DFT results

Au on the Pd site in LaPdGa2Al4 (space group No. 123) (1 of 4 replaced) was studied in DFT (PBEsol), where its density of states within about 0.4 eV of the Fermi energy equals 0.230 states/eV per atom.

Within DFT (PBEsol), the (001) facet of AlSn4 (space group No. 68) (6.6 Å thick layer) is found to have a nearest-neighbor distance averaged over all atoms of 2.744 Å, a z_max − z_min of the slab's atomic positions of 4.881 Å and a shortest interatomic distance d_min of 2.706 Å.

The (100) surface of Ga4AlAs5 (space group Imm2) (8.1 Å film) was studied in DFT (PBEsol), where its electron affinity (EA) equals 4.08 eV.

Within r2SCAN meta-GGA, Sc2IrCoGa4 (space group No. 38) is found to have a unit cell dimension a of 6.601 Å, a lattice constant b of 4.080 Å, a unit-cell edge length c of 9.533 Å, a density ρ of 8.019 g/cm3, a nearest-neighbor distance averaged over all atoms of 2.519 Å and a shortest interatomic distance d_min of 2.431 Å.

A neutral Ga vacancy in Sc4NiCu2Ga (space group No. 166) (32-atom supercell) was studied in DFT (PBEsol), where its density of states within about 0.4 eV of the Fermi energy equals 0.759 states/eV per atom.

Within r²SCAN+D3(BJ)-ATM, BaPdAgZn (space group No. 160) is found to have a formation energy per atom of -0.40 eV/atom.

Within HSE06 hybrid DFT, a neutral Ba vacancy in BaHfP2 (space group R-3m) (28-atom cell) is found to have a density of states within about 0.4 eV of the Fermi energy of 0.254 states/eV per atom.

The (001) surface of AlSiP3 (space group Pnma) (12.1 Å film) was studied in SOGGA, where its γ_surf equals 0.86 J/m2.

Zr2Nb2C3 (space group No. 12) was studied in SOGGA11, where its volume equals 13.9 Å³ per atom.

Within r²SCAN+SOC, the (110) facet of Sc5SnBi4 (space group No. 87) (13.2 Å thick layer) (remark: doubtful: it includes the strain energy of another functional's geometry) is found to have a γ_surf of 0.80 J/m2.

Within HSE12s, a film with its surfaces parallel to the (110) planes of TiPt2Al (thickness of about 8 Å, with substitution of the outermost Al by Sn) is found to have a work function of 4.40 eV.

Within DFT (PBEsol), a neutral Cs interstitial in Cs3H2F (space group P-3m1) (24-atom cell, from the pure elements) is found to have a formation energy E_f of 2.59 eV.

Pd on the Au site (site 3 of 3) in La2Au4CuGa3 (space group No. 115) (5% Pd-doped) was studied in HSE06 hybrid DFT, where its density of states within about 0.4 eV of the Fermi energy equals 0.435 states/eV per atom.

Within TASK, the (010) facet of CsK2Br3 (space group No. 71) (3.4 Å thick layer) (remark: doubtful) is found to have a calculated smallest direct gap of 5.927 eV.

The (110) facet of Nb2VAu (space group No. 123) (9.1 Å thick layer) was studied in HSE06 hybrid DFT, where its calculated band-gap energy equals 0.00 eV.

A neutral Ge interstitial in Ag2FeGeSe4 (space group Pmn21) (32-atom cell, from the pure elements) was studied in HSE06 hybrid DFT (remark: doubtful: it includes the strain energy of another functional's geometry), where its formation energy E_f equals 2.68 eV.